Computed values

Within ωB97M-V//r2SCAN+rVV10, the ligand transfer F* + GeCl4 → Cl* + GeFCl3, which hands Cl to a top Al atom (originally bonded to 2 O and 2 F) on fluorinated (0001)-oriented alpha-phase Al₂O₃, fluorine areal density 10.2×10¹⁴ cm⁻² (1.37 nm² cell) (remark: r2SCAN+rVV10 missed its lab check on barriers; a more strongly bound state lies off this path; the starting site has a lower form) is found to have a largest cumulative energy rise from any state to a later one on the reaction and desorption pathway of 0.74 eV.

Within DFT-r2SCAN, a Zn atom (bonded to 4 O; 3.75 Å from the defect) at interstitial H (charge -1; as a hydroxyl; nearest metals Ga at 2.5 Å, Zn at 2.5 Å, Ga at 2.6 Å, Ga at 2.7 Å and Ga at 2.9 Å) in a-Ga-Zn-O (cation ratio Ga:Zn = 5:1) (remark: such values missed their lab check; a learned potential made the glass; metals trap two of the electrons) is found to have a C_Q (e²qQ/h) of ⁶⁷Zn of -21.9 MHz and an electric field gradient asymmetry parameter of 0.71.

Within PBE0-D3(BJ)//ωB97X-D3(BJ), the gas-phase ion-pair formation e⁻ + FeCp(SiH3)(CO)2 → Fe(SiH3)(CO)2⁺ (rearranged) + Cp⁻ + e⁻ (remark: not checked against measurements; the double hybrid and the other functionals disagree) is found to have a thermodynamic threshold energy at 0 K of 9.50 eV.

Within rev-vdW-DF2, the reaction Ir(hfac)(CO)2* + O* → Ir(CF3C(O)CC(CF3)O)(CO)2* + OH* on Ir(211) precovered with 5.5 O per nm² (1.82 nm² cell, hfac: hexafluoroacetylacetonate) (remark: this method missed its lab check on clean surfaces' barriers; the layer rearranges into a higher form than its reference, and a lower one may exist; the search may have missed a lower arrangement of the layer) is found to have an activation energy relative to the separately adsorbed reactants of 0.92 eV.